Simulation summary

Sr2Mn3(HPO4)2(PO4)2 [P21/c] | r²SCAN+U | largest magnetic moment from the spin density integrated over an atomic sphere 4.29 μB | average spin splitting within 1 eV below the valence band maximum 0.007 eV | mean spin splitting ⟨ΔE_s⟩ of the empty bands (lowest 1 eV) 0.007 eV | E(best non-AM order) − E(best AM order) 0.0 meV per magnetic atom
OSSrZn [Pbca] | r2SCAN meta-GGA | mean Bader charge on strontium atoms 1.57 e | mean Bader charge on zinc atoms 1.10 e | mean Bader charge on oxygen atoms -1.37 e | mean Bader charge on sulfur atoms -1.30 e
Ba2Au3Zn4Bi [P-4m2] | r2SCAN meta-GGA | ΔE_f -0.5 eV per atom
AgLa4Ni3 [Pmm2] | r2SCAN meta-GGA | ρλ product along the least favorable axis 18.7 ×10⁻¹⁶ Ω m²